Computed values

Within BLYP, Ba2SnPb3Te6 (#8) (remark: doubtful: it includes the strain energy of another functional's geometry) is found to have a BaPb2Te3–BaSn2Te3 mixing energy (P-3m1 endmembers as reference) of 0.384 meV/atom.